PBEsol on HSE06 geometries run on diamond cubic Si [Fd-3m], Sn on Si's site next to a vacancy of Si, charge -1, spin 1/2, about C2h symmetry (remark: sensitive to the k-mesh) finished: N↑ − N↓ summed over all Si atoms = 0.98 electrons, N↑ − N↓ summed over all Sn atoms = 0.02 electrons